Task: estimate the r2SCAN+U result for CrF4Sr [I4/mcm].
Answer: average discharge voltage to a 1.5 V cutoff vs. Li metal 2.25 V, specific capacity for lithium down to 1.5 V 249 mAh/g and volume change on Li uptake down to 1.5 V 6 %

Task: estimate the r²SCAN result for delafossite CuO2Y [R-3m].
Answer: average discharge voltage to a 1.5 V cutoff vs. Li metal 2.25 V, specific capacity for lithium down to 1.5 V 145 mAh/g, volume change on Li uptake down to 1.5 V -1 % and capacity fraction attributable to Cu if fully reduced 100 %

Task: estimate the r2SCAN+U result for CrF3 [R-3c].
Answer: average discharge voltage to a 1.5 V cutoff vs. Li metal 2.30 V, specific capacity for lithium down to 1.5 V 738 mAh/g and volume change on Li uptake down to 1.5 V 31 %

Q: What does r²SCAN give for O4SnZr [Cmmm]?
A: The average discharge voltage to a 1.5 V cutoff vs. Li metal is 1.82 V, the specific capacity for lithium down to 1.5 V is 326 mAh/g, the volume change on Li uptake down to 1.5 V is 56 % and the capacity fraction attributable to Sn if fully reduced is 100 %.

Q: What does r²SCAN give for rutile O2Sn?
A: The average discharge voltage to a 1.5 V cutoff vs. Li metal is 1.98 V, the specific capacity for lithium down to 1.5 V is 237 mAh/g, the volume change on Li uptake down to 1.5 V is 40 % and the capacity fraction attributable to Sn if fully reduced is 100 %.